First-principles data

Compound, Space group, System, Method, Remark, Result
ordered AlP0.75As0.25, R3m, -, HSE06, -, calculated E_g^dir 3.036 eV
CuNiRhTa, I-4m2, -, PBEsol, -, DOS near E_F (about ±0.2 eV) 0.453 states/eV per atom; average band velocity magnitude at E_F 4.683 10⁵ m/s; Hill-averaged shear modulus G_H 90.93 GPa; Young's modulus E in the Hill approximation 242.5 GPa; elastic modulus C11 299.9 GPa; elastic modulus C12 206.7 GPa
W2InScO8, P-3m1, -, MGGAC, -, calculated E_gap 3.9 eV
ZrHfBa2O6, P4/mmm, "-2.4% (001) biaxial strain, out-of-plane dimension fixed", DD-RSH-CAM, -, calculated E_gap 6.0 eV
ordered Al0.75In0.25N, P-43m, -, RPA@r2SCAN, -, E_form -1.1 eV atom⁻¹
In3Ga2As5, I-4m2, -, PET-OMAD-S (machine-learned potential), -, "average lattice thermal conductivity at 300 K 12.45 W m-1 K-1; phonon thermal conductivity κ_ph in the plane normal to c at 300 K 14.08 W m-1 K-1; κ_l,avg (300 K, no isotope scattering) 12.49 W m-1 K-1"
Ir2SbAsSe2, P21, -2.25% uniaxial strain along [001], PET-OMAD-S (machine-learned potential), -, strain energy per atom 7.811 meV per atom; axial stress under uniaxial loading (tensile positive) -6.027 GPa
PbCdAg2S2Se2, Fmm2, -, HSE12+SOC, doubtful, calculated E_g^dir 0.527 eV
HfSc2SrO6, P-3m1, -, PBEsol, without LO-TO splitting, highest Γ-point phonon frequency 796 cm^-1
NbTaAsP3, Cm, -, HSE06, -, E_form -0.8 eV atom⁻¹
Zn3Mg3S5Se, P3m1, -, B1WC, -, calculated E_gap 2.9 eV
TiSi2Se6, P-31m, -, PBEsol, -, lowest zone-center optical phonon frequency (negative if imaginary) 91.96 cm^-1
Co9TiTa2, P-3m1, -1.5% isotropic strain within the (0001) plane, r²SCAN, -, DOS near E_F (about ±0.4 eV) 0.866 states/eV per atom; strain energy per atom 9.796 meV per atom; average in-plane stress (tensile positive) -9.401 GPa
AuLa3S6, P-1, -3.6% isotropic strain within the (001) plane, PET-OMat-S (machine-learned potential), -, strain energy per atom 20.47 meV per atom; average in-plane stress (tensile positive) -3.521 GPa
Hf4NiGe, I422, -, PBEsol, doubtful, basal-plane ρ_e-ph at 300 K 150.2 uOhm cm; e-ph resistivity at 300 K (I ∥ c) 72.57 uOhm cm; electron-phonon coupling strength λ 0.994; 300 K electron mean free path 1.449 nm
Al2Pd2MgBa, P-3m1, -, PET-MAD-S 1.6 (machine-learned potential), -, lowest zone-center optical phonon frequency (negative if imaginary) 50.10 cm^-1
Mg4PAsI2, P2/m, -, PET-MAD-S 1.6+D3(BJ) (machine-learned potential), -, elastic-constant Debye temperature T_D 301.2 K
AsSCl, P3m1, -, PET-MAD-S 1.6+D3(BJ) (machine-learned potential), without LO-TO splitting, highest Γ-point phonon frequency 337 cm^-1
TaZnGaSi, I-4m2, -, MACE-MPA-0 (machine-learned potential), -, Hill-averaged shear modulus G_H 73.24 GPa; Young's modulus E in the Hill approximation 186.7 GPa; elastic modulus C11 243.6 GPa; elastic modulus C12 167.6 GPa; elastic modulus C13 62.57 GPa; elastic modulus C33 204.7 GPa
NiYSi, P4/nmm, -, vdW-DF-cx, -, DOS near E_F (about ±0.2 eV) 0.917 states/eV per atom
Na4H2O2BrCl, Pm, -3% uniaxial deformation along [010], PBEsol, -, volume 16 Å³/atom
Al2SiTe, I-42d, shear strain of +2.25% between the [001] and [100] directions, PBEsol, -, lowest zone-center optical phonon frequency (negative if imaginary) 69.24 cm^-1
CdSc2, Cmcm, in the unit cell of Sc2Zn, r²SCAN, -, lowest zone-center optical phonon frequency (negative if imaginary) 36.34 cm^-1
TaP, I41md, -0.8% biaxial strain in the (001) plane, LDA, -, volume 15 Å³/atom